tetragonal InN₃Sc₂ (space group I4/mmm), +2.25% (001) biaxial strain
functional: r²SCAN
a-axis length: 3.295 Å
lattice parameter c: 13.53 Å
ρ: 5.578 g/cm³
mean NN distance: 2.223 Å
shortest Sc nearest-neighbour distance: 2.191 Å
largest Sc–ligand distance in the first coordination shell: 2.330 Å

cubic GaPt₇ (space group Fm3̄m)
functional: LDA
remark: doubtful: it includes the strain energy of another functional's geometry
E_f: -0.2 eV/atom

MgLaPt2Zn2 (space group P-3m1)
functional: r²SCAN
density of states within about 0.2 eV of the Fermi energy: 0.346 states/eV per atom

rhombohedral AlAsCdSe (space group R3m)
functional: r²SCAN
C33: 125.9 GPa
C44: 24.16 GPa
ν (Hill average): 0.305
longitudinal sound speed in the polycrystalline material: 4.592 km s⁻¹
transverse sound velocity v_t of the polycrystalline aggregate: 2.434 km s⁻¹
elastic-constant Debye temperature T_D: 275.6 K

hexagonal GaSSeTl (space group P6₃mc)
functional: PET-MAD-S 1.6+D3(BJ) (machine-learned potential)
C44: 11.00 GPa
ν (Hill average): 0.264

CsCl-type RuV, -1.5% (110) biaxial strain
functional: GGA-PBEsol
density of states within about 0.2 eV of the Fermi energy: 1.547 states/eV per atom
mean magnitude of the group velocity on the Fermi surface: 3.084 10⁵ m/s
total energy per atom referenced to zero strain: 7.103 meV/atom
average in-plane stress (tensile positive): -6.086 GPa

orthorhombic AsBi₂Ga₃ (space group Cmc2₁)
functional: r²SCAN
remark: without LO-TO splitting
highest-frequency Γ mode without LO–TO splitting: 243 cm⁻¹

cubic NbO (space group Pm3̄m), at 2.5 GPa
functional: GGA-PBEsol
electrical resistivity at 300 K: 14 micro-ohm cm
observed: NbO (Pm-3m) at ambient pressure: resistivity 20 μΩ cm (300 K, approximate, NbOx with x 0.98 to 1.02)